Calculated properties

Al2PAs (11-20) surface in R3m, film 11.8 angstroms in thickness / PBEsol / surface energy 0.88 J/m²
luzonite-type In3GaAs4 in P-43m, neutral In vacancy, 32-atom cell / HSE03 (remark: doubtful) / net spin moment of the cell 3 μB
HfO2 in P42/nmc, (100) surface, 10.8 Å film / rev-vdW-DF2 / electron affinity 2.32 eV; vs experiment: HfO2 (phase not stated): electron affinity 2.5 eV
PdNiGe in P4/nmm, (100) surface, 7.2 Å film / PBE / density of states within about 0.2 eV of the Fermi level 0.433 states/eV per atom
C15 ScIr2 in Fd-3m, neutral Ir-on-Sc antisite, 24-atom cell / PBEsol / mean outward shift of the defect site's first shell of neighbours -0.060 Å / largest shift of a host atom 0.170 Å
SnGeTe2 in P4/mmm, (110) surface, 9.2 Å film / WC (remark: doubtful) / work function 4.07 eV
half-Heusler LiZnP (1 1 0) surface, film 10.2 angstroms in thickness / WC / electron affinity 2.94 eV
AlGaMgS4 in R3m / vdW-DF-C09 (remark: doubtful: it includes the strain energy of another functional's geometry) / formation energy -1.11 eV per atom
K2Na2H4SeS3 in Cm / r2SCAN / electron effective mass 0.37 electron masses
TaVC in P3m1 / PBE / lowest optical phonon at the zone centre (negative if imaginary) 175.5 cm⁻¹
SnSi5Ge6 in Pm, Va_Ge× center (site 1 of 6), 24-atom supercell, referenced to the pure elements / SevenNet-l3i5 (machine-learned potential) / formation energy 2.54 eV
Ge3Si4 in Imm2, B_Si center (site 6 of 8), site fraction 1/16 / PBEsol / substitution energy 0.85 eV
ScVSiGe in Pmc21, (010) surface, 5.1 Å film / PBEsol / work function 4.41 eV
TiMoNi4 in C2/m / PBE (remark: doubtful: it includes the strain energy of another functional's geometry) / formation energy -0.25 eV per atom
ZrTi3N4 (0 1 0) surface in C2/m, film 6.1 angstroms in thickness / LDA / work function 3.54 eV
SrCaCl4 in R-3m / rev-vdW-DF2 / electron effective mass 0.37 electron masses
NiCuAl (0 1 0) surface in Cm, film 5.5 angstroms in thickness / PBE / mean distance to the nearest neighbour 2.413 Å / distance between the film's outermost nuclei 4.365 Å / shortest distance between two atoms 2.324 Å
KRbSn2O3 in R-3m, Va_Sn× center, 28-atom supercell / PBEsol (remark: doubtful: the moment doesn't fit the electron count, so bands are partly filled on this k-mesh) / net spin moment of the cell 1.005 μB / largest spin moment on one atom 0.063 μB
WMoSi4 (0 1 0) surface in P2_1/m, film 6.8 angstroms in thickness / PBE / density of states within about 0.2 eV of the Fermi level 0.595 states/eV per atom
Ga4ScAlN6 in Cm / r2SCAN+D3(BJ) / transverse speed of sound in a polycrystal 4.186 km/s / elastic Debye temperature 614.9 K
ε-HfH2 in I4/mmm, Va_H× center, in the hydrogen-rich limit, using a cell of 48 atoms / PET-OMAD-S (machine-learned potential) / formation energy 0.86 eV
Bi3SbO4Br4 in I4mm / PBE+D3(BJ) / mean electronic relative permittivity 6.857 / long-wavelength refractive index (mean over directions) 2.619
Zr3C2N (10-10) surface in P6_322, film 14.6 angstroms in thickness / LDA / density of states within about 0.2 eV of the Fermi level 0.410 states/eV per atom
VN (1 1 0) surface in F-43m, film 7.7 angstroms in thickness / r2SCAN+rVV10 / density of states within about 0.2 eV of the Fermi level 0.844 states/eV per atom